Computed values

1. BaNi2P3 in Cmcm: r2SCAN net magnetization 0.00 Bohr magnetons per atom
2. Y6AlSi2 in Immm: r2SCAN spectral width of the hyperbolic region 0.00 eV, chroma C* 1, CIE L* 76, CIELAB red–green component 1, CIELAB yellow-blue coordinate b* 1, lowest plasma energy ħω_p over all polarisations 1.23 eV
3. Y4Bi3Te in I4/mmm: r2SCAN+rVV10 E_f -1.27 eV per atom
4. LiVF3 in R3c: HSE06 computed energy band gap 3.77 eV
5. Ta3B2 in P4/mbm: Eliashberg theory (on r2SCAN's linear response, with PBEsol's spin-orbit correction) Sommerfeld coefficient γ (r2SCAN, SOC-corrected where applicable) 3.66 mJ/(mol K²), superconducting transition temperature from anisotropic Eliashberg theory in r2SCAN, including any correction for spin-orbit coupling 0.0 K, dimensionless e-ph coupling constant 0.20, T_c (isotropic Migdal–Eliashberg) 0.0 K, λ⟨ω²⟩ (r2SCAN, with any SOC correction) 276 meV², Allen-Dynes logarithmic average frequency ω_ln (r2SCAN, any SOC correction included) 26.6 meV
6. CdIn4Sb4Se in R3m: Meep, on r2SCAN+rVV10 with the gap of HSE06 extinction ratio of the wire-grid polariser at a wavelength of 193 nm 13.1 dB, wire-grid transmittance T at λ = 193 nm 29 %
7. IrSi2 in Fm-3m: r2SCAN shear elastic modulus 28 GPa, modulus of elasticity in tension 81 GPa
8. DyAgTl2 in I4/mmm: r2SCAN shear elastic modulus 27 GPa, modulus of elasticity in tension 71 GPa
9. SrCu2GeSe4 in Ama2: r2SCAN+rVV10 mass density 5.34 g/cm3, E_compound − E_competing phases 13 meV/atom, cohesive energy E_c 3.94 eV per atom [experiment: density = 5.279 g/cm³ (orthorhombic, single crystal, from X-ray cell)]
10. (100) Co7Al3 surface in C2/m: r2SCAN surface energy per unit area 2.42 J m-2
11. WMo3 in Fm-3m: r2SCAN bulk modulus K 285 GPa
12. Fe2Sc4O9 in P-3c1: r2SCAN+U bulk modulus K 196 GPa